First-principles data

At the hybrid DFT (HSE06) level, CdSnO3 (space group Pnma) shows an E_form of -1.43 eV per atom.